Computed values

DFT-LDA gives Si incorporated on the Ga sublattice (Si_Ga) in hexagonal MgGa [#187] (1/18 substitution) (remark: doubtful) a DOS within ~0.4 eV of EF of 0.341 states/eV per atom.
HSE06 hybrid DFT predicts that Mn incorporated on the Ti sublattice (Mn_Ti) (3-fold site) in trigonal Hf₂Ti₃N₄ [#164] (1/12 substitution) has a DOS within ~0.4 eV of EF of 0.299 states/eV per atom, a degree of spin polarisation around EF of -0.82 % and a maximum local spin moment of 3.912 Bohr magnetons.
r2SCAN meta-GGA gives Sn incorporated on the vanadium sublattice (Sn_V) in cubic VIr₃ [#221] (1/8 substitution) a DOS within ~0.4 eV of EF of 0.558 states/eV per atom.
DFT-LDA gives Pt incorporated on the Ag sublattice (Pt_Ag) in orthorhombic Ca₂AgSi₃ [#69] (1/4 substitution) a DOS within ~0.4 eV of EF of 0.271 states/eV per atom.
DFT (PBEsol) gives a neutral Cu vacancy defect (Vac_Cu) in hexagonal CuTiGe [#186] (supercell of 36 atoms) a DOS within ~0.4 eV of EF of 0.501 states/eV per atom.
DFT (PBEsol) gives Y substituting for Pt in WPt2 [Immm] (1 in 18) a DOS within ~0.4 eV of EF of 0.594 states/eV per atom.
r2SCAN meta-GGA predicts that Bi incorporated on the Hf sublattice (Bi_Hf) in tetragonal HfTi₄N₅ [#139] (1/5 substitution) has a DOS within ~0.4 eV of EF of 0.419 states/eV per atom.
r2SCAN meta-GGA gives Al incorporated on the Sn sublattice (Al_Sn) (site 1 of 2) in orthorhombic Mn₂FeSn₃ [#65] (1/18 substitution) a DOS within ~0.4 eV of EF of 0.535 states/eV per atom, a degree of spin polarisation around EF of -13.08 %, a total spin moment ms of the cell of 50.83 Bohr magnetons and a maximum local spin moment of 3.506 Bohr magnetons.
r2SCAN meta-GGA predicts that a neutral Nb-on-Sn antisite in TiNbSn4 [I4/mcm] (24-atom cell) has a DOS within ~0.4 eV of EF of 0.560 states/eV per atom.
HSE06 hybrid DFT predicts that a neutral P vacancy defect (Vac_P) in hexagonal Ca₂Cu₂PAs [#187] (supercell of 24 atoms) (remark: doubtful) has a DOS within ~0.4 eV of EF of 0.198 states/eV per atom.
r2SCAN meta-GGA gives Pb incorporated on the vanadium sublattice (Pb_V) (7-fold site) in tetragonal V₅Se₄ [#87] (1/15 substitution) a DOS within ~0.4 eV of EF of 0.526 states/eV per atom.
r2SCAN meta-GGA predicts that neutral Al on the Ag site (Al_Ag) (site 1 of 3) in orthorhombic Ba₂Ag₄Ga₃Al [#21] (supercell of 30 atoms) has a DOS within ~0.4 eV of EF of 0.526 states/eV per atom.
HSE06 hybrid DFT predicts that Ti2Ru3Ir3Al4 [Imm2] has a DOS within ~0.4 eV of EF of 0.175 states/eV per atom.
rev-vdW-DF2 predicts that a neutral La vacancy defect (Vac_La) (next to 16 Al) in tetragonal La₂AgAl₇ [#99] (supercell of 40 atoms) has a DOS within ~0.4 eV of EF of 0.351 states/eV per atom.
HSE06 hybrid DFT predicts that Pb incorporated on the Sn sublattice (Pb_Sn) (site 6 of 8) in trigonal Au₅Cu₃Sn₈ [#156] (1/24 substitution) has a DOS within ~0.4 eV of EF of 0.296 states/eV per atom.
OFR2 gives a neutral Al vacancy (6-fold site) in SrLa2Ag2Al7 [C2/m] (36-atom cell) a DOS within ~0.4 eV of EF of 0.480 states/eV per atom.
DFT (PBEsol) predicts that monoclinic TaNb₁₁ [#10] has a DOS within ~0.4 eV of EF of 1.392 states/eV per atom.
DFT-LDA gives Pt incorporated on the Ir sublattice (Pt_Ir) (4-fold site) in orthorhombic BaIr₂Sn₂ [#67] (1/12 substitution) a DOS within ~0.4 eV of EF of 0.649 states/eV per atom.
DFT (PBEsol) predicts that orthorhombic FeCoB₂ [#38] has a DOS within ~0.4 eV of EF of 0.754 states/eV per atom, a degree of spin polarisation around EF of -15.92 %, a Voigt–Reuss–Hill shear modulus of 143.3 GPa, a Young's modulus (Voigt–Reuss–Hill average) of 373.1 GPa, a maximum local spin moment of 0.785 Bohr magnetons and a FeB–CoB mixing energy (Cmcm endmembers as reference) of 6.570 meV per atom.
vdW-DF2 gives tetragonal Ta₈CuAuAl₂ [#89] a DOS within ~0.4 eV of EF of 0.735 states/eV per atom.
HSE06 hybrid DFT predicts that a neutral N vacancy defect (Vac_N) (next to 6 Hf) in cubic ScHf₃N₄ [#221] (supercell of 32 atoms) has a DOS within ~0.4 eV of EF of 0.234 states/eV per atom.
r2SCAN+D3(BJ) gives a neutral In interstitial in La3Rh2In3 [P31m] (24-atom cell) a DOS within ~0.4 eV of EF of 0.618 states/eV per atom.
rVV10 gives trigonal Mo₂V₂STe₇ [#156] a DOS within ~0.4 eV of EF of 0.452 states/eV per atom, a degree of spin polarisation around EF of -0.06 % and a maximum local spin moment of 0.998 Bohr magnetons.
HSEsol gives trigonal V₄Cr₂Mn₃ [#164] a DOS within ~0.4 eV of EF of 0.419 states/eV per atom.
optB86b-vdW gives tetragonal PdTeI [#131] a DOS within ~0.4 eV of EF of 0.519 states/eV per atom.
MVS gives orthorhombic Ta₂Ru [#63] a DOS within ~0.4 eV of EF of 0.717 states/eV per atom.
HSEsol gives a neutral Zn vacancy defect (Vac_Zn) (site 1 of 4) in trigonal ZrTi₃Zn₈ [#156] (supercell of 36 atoms) a DOS within ~0.4 eV of EF of 0.366 states/eV per atom, a degree of spin polarisation around EF of -5.78 %, a total spin moment ms of the cell of 17.84 Bohr magnetons and a maximum local spin moment of 1.486 Bohr magnetons.
r2SCAN+SOC gives monoclinic W₅Mo₇ [#12] a DOS within ~0.4 eV of EF of 0.514 states/eV per atom.
BLYP gives neutral As on the Sb site (As_Sb) in trigonal Hf₄Sb₂AsP [#164] (supercell of 32 atoms) (remark: doubtful) a DOS within ~0.4 eV of EF of 0.285 states/eV per atom.
r2SCAN meta-GGA predicts that Ni incorporated on the Pt sublattice (Ni_Pt) (11-fold site) in trigonal Pt₂Ge [#157] (1/18 substitution) has a DOS within ~0.4 eV of EF of 0.225 states/eV per atom.
HSE06 hybrid DFT gives Sn substituting for Mg in Ba3MgO [Pm-3m] (1 in 8) a DOS within ~0.4 eV of EF of 0.704 states/eV per atom.
HSE06 hybrid DFT predicts that a neutral Ge vacancy defect (Vac_Ge) (site 1 of 5) in monoclinic Zr₄AlGe₇ [#5] (supercell of 48 atoms) has a DOS within ~0.4 eV of EF of 0.237 states/eV per atom.